Formula, Symmetry, Case, Method, WF [eV]
cubic GdPd3, Pm-3m, (110)-oriented surface, r2SCAN, 3.96